First-principles data

According to GGA-PBEsol, monoclinic ordered Cd0.75Zn0.25S0.75Te0.25 (space group Cm, No. 8) has a formation enthalpy of -0.56 eV per atom.
According to HSE06, the Al_{As}^0 defect in tetragonal ordered Ga0.25Al0.75As0.5Sb0.5 (space group P-4m2, No. 115) (32-atom host supercell, chemical potentials taken from the elemental phases) (remark: doubtful: it includes the strain energy of another functional's geometry) has a formation enthalpy of 3.81 eV.
According to GGA-PBEsol, the P_{O} defect (5-fold site) in orthorhombic BaO3 (space group Aea2, No. 41) (dopant: P, 8.33%) has a total spin magnetic moment of the cell of 1 μ_B and a largest local magnetic moment (spin contribution) of 0.111 μ_B.
According to HSEsol, a (101)-oriented surface of tetragonal Sr2Cu (space group I4/mcm, No. 140) (7.7 Å thick film) has a work function of 2.51 eV.
At the AM05 level, the Zn_{Ga} defect (4-fold site) in monoclinic Y2PdGa2 (space group C2/m, No. 12) (dopant: Zn, 25%) shows a density of states within about 0.4 eV of the Fermi energy of 0.771 states/eV per atom.
At the HSE06 level, the Ag_{Sn} defect in rutile SnO2 (space group P42/mnm, No. 136) (substitution level 1/8) (remark: doubtful: a missing or small moment may come from starting with too little spin, or none) shows a theoretical maximum gap around the Fermi energy of 1.065 eV, a theoretical highest occupied to lowest unoccupied eigenvalue gap of 0.000 eV, a total spin magnetic moment of the cell of 0.000 μ_B and a largest local magnetic moment (spin contribution) of 0.000 μ_B. Experiment gives SnO2 (P42/mnm) a band gap of 3.6 eV (n-type).
At the r²SCAN level, a (110)-oriented surface of monoclinic HfTe2Cl2 (space group C2/m, No. 12) (10.7 Å thick film) shows a work function of 5.21 eV.
At the SevenNet-l3i5 (machine-learned potential) level, a (10-10)-oriented surface of rhombohedral IrF3 (space group R-3c, No. 167) (4.3 Å thick film) shows a γ_surf of 0.57 J m-2.
According to HSE06, the Sn_{Si}^0 defect in hexagonal Y3Rh9Sn3Si2 (space group P-62m, No. 189) (34-atom simulation cell) has a density of states within about 0.4 eV of the Fermi energy of 0.197 states/eV per atom.
At the HISS level, the v_{Pd}^0 defect in trigonal La2Pd6Zn (space group P-3m1, No. 164) (27-atom simulation cell) shows a density of states within about 0.4 eV of the Fermi energy of 0.201 states/eV per atom.
At the r2SCAN+D3(BJ) level, the (010) surface of Cs2CaClI3 (space group Immm) (6.0 Å film) (remark: doubtful: it includes the strain energy of another functional's geometry) shows a γ_surf of 0.18 J m-2.
According to GGA-PBEsol, the Ta_{Gd} defect in tetragonal GdV2O4 (space group I41/amd, No. 141) (substitution level 1/4) (remark: not the ground state) has a length of lattice vector a of 6.696 Å, a lattice parameter c of 6.628 Å, a mean dopant-site bond length (CN = 4) of 2.082 Å and a change in average atomic volume of -3.380 %.
According to GGA-PBEsol, the Sn_{In} defect in monoclinic K2TlInO4 (space group P2/m, No. 10) (substitution level 1/4) has a ΔE_sub of -0.06 eV.
At the GGA-PBEsol level, the As_{O} defect (next to 1 W) in wolframite-type MgWO4 (substitution level 1/16) (remark: doubtful: differences from other cells or methods may come from unequal k-meshes, smearings or other settings) shows a largest local magnetic moment (spin contribution) of 0.252 μ_B.
At the HSE06 level, the Ge_{P} defect (site 2 of 2) in monoclinic CsSiP2O7F (space group P21, No. 4) (substitution level 1/8) shows a ΔE_sub of 5.22 eV.
According to GGA-PBEsol, hexagonal HfNi6Ge6 (space group P6/mmm, No. 191) has a cell volume per atom of 13.1 A^3/atom.
According to PET-OMat-S (machine-learned potential), the Ag_{Mo}^0 defect in a sheet of Ag2MoBr6 (36-atom host supercell, chemical potentials taken from the elemental phases) has a formation enthalpy of 1.76 eV.
According to r²SCAN, a (11-20)-oriented surface of rhombohedral Co3PtCu3 (space group R3m, No. 160) (3.8 Å thick film) has a net magnetic moment μ of 0.90 μ_B/atom.
At the r2SCAN+D3(BJ) level, the Lu_{Ti} defect in monoclinic TiS3 (space group P21/m, No. 11) (substitution level 1/8) shows a ΔE_sub of -0.24 eV.
At the r2SCAN+SOC level, a (001)-oriented surface of orthorhombic Ta6RhPt5 (space group Immm, No. 71) (5.9 Å thick film) (remark: doubtful: it includes the strain energy of another functional's geometry) shows a γ_surf of 2.69 J m-2.
At the HISS level, a (001)-oriented surface of orthorhombic Rh6Zn5B (space group Immm, No. 71) (12.2 Å thick film) (remark: doubtful: it includes the strain energy of another functional's geometry) shows a γ_surf of 1.76 J m-2.
According to PBEsol+DMFT, an isolated sheet of orthorhombic Fe2NiTe2 (space group Ibam, No. 72) (1 monolayer) has a long-time d-shell moment in the paramagnet (maximum over sites) of 2.408 μ_B and a largest instantaneous d-shell magnetic moment of 2.667 μ_B.
According to r2SCAN+D3(BJ), skippenite (Bi2Se2Te) (space group R-3m) has a length of lattice vector a of 4.236 Å and a lattice parameter c of 29.93 Å. As measured, it has a = 4.218, c = 29.24 Å (tetradymite type).
At the r2SCAN+rVV10 level, P substituting for Si (site 1 of 7) in Sn4Ge5Si7 (space group Cm) (1 in 14) shows a ΔE_sub of 0.25 eV.
According to LDA, monoclinic SrAs3 (space group C2/m, No. 12) has a theoretical electronic band gap of 0.00 eV.
At the HSE06 level, a (110)-oriented surface of Heusler TiPd2Sn (6.8 Å thick film) shows a theoretical electronic band gap of 0.00 eV.
According to GGA-PBEsol, a (110)-oriented surface of tetragonal IrCoPtAl (space group P4mm, No. 99) (5.9 Å thick film) has a work function of 5.01 eV.
According to rVV10, the Nb_{V} defect (next to 1 S and 5 Se) in monoclinic ordered MoVS2.5Se1.5 (space group Pm, No. 6) (substitution level 1/4) has a density of states within about 0.4 eV of the Fermi energy of 0.583 states/eV per atom.
At the HSE06 level, a (001)-oriented surface of orthorhombic SrBiAs (space group Cmcm, No. 63) (6.5 Å thick film) (remark: doubtful) shows a density of states within about 0.2 eV of the Fermi energy of 0.536 states/eV per atom.
According to N12, a (010)-oriented surface of monoclinic BaScAuS3 (space group P21/m, No. 11) (9.8 Å thick film) has a conduction band minimum below the vacuum level of 3.65 eV.
At the HSE06 level, the v_{Y}^0 defect in monoclinic YAgS2 (space group C2/m, No. 12) (32-atom host supercell, chemical potentials taken from the elemental phases) (remark: doubtful: it includes the strain energy of another functional's geometry) shows a formation enthalpy of 10.17 eV.
At the LDA level, an isolated sheet of monoclinic ordered Hf0.5Zr0.5S1.75Se0.25 (space group Cm, No. 8) (2-layer) shows a conduction band minimum below the vacuum level of 5.59 eV.